DFT results

At the MACE-MPA-0 (machine-learned potential) level, Sb-site Te in InGa2As2Sb in P3m1 (1 out of 4) shows a ΔE_sub of -0.16 eV.

At the DFT-PBEsol level, SrZrO2(11-20) surface in R3m (3.6 Å thick) shows a surface energy γ of 0.50 J m-2.

At the DFT (LDA) level, a two-dimensional crystal of SnGeS2Se2 in C2/m (thickness 1 layer) shows an ionization potential of 5.91 eV.

Measurements on ZrO2 (tetragonal, P42/nmc) find a smallest direct gap of 5.87 eV (film, nanostructure, 5 nm layers in Al2O3 nanolaminate, Al2O3 absorption subtracted, optical transmission and reflection). According to WC, the (100) surface of ZrO2 in P42/nmc (5.4 Å film) has a calculated Eg (direct) of 2.626 eV.